Simulation summary

Zn4Li10O9 [P42/nmc, No. 137], +1.5% biaxial strain in the (001) plane; rigid-ion Morse (force field); elastic strain energy 1.565 meV/atom; average in-plane stress (tensile positive) 1.792 GPa
Rh3Au [Pm-3m]; r2SCAN meta-GGA; softest optical mode frequency at q = 0 (negative if unstable) 130.3 cm^-1
Ta2C [I4/mcm, No. 140]; r2SCAN meta-GGA; DOS within ~0.2 eV of EF 0.437 states/eV per atom
Ni3CoHf4Ge4 [I-42m, No. 121]; PET-OMat-S (machine-learned potential); K0 149 GPa